Computed values

compound	space group	theory	theoretical band gap E_g [eV]
Sr2K3TlO4	Cm	HSE06+D3(BJ)	2.5
NbTa2Ru3	Cmmm	DFT-LDA	0.0
SnGeBi2S5	R3m	HSE06 hybrid DFT	0.2
Sn4S3Te	C2/m	HSE06 hybrid DFT	0.0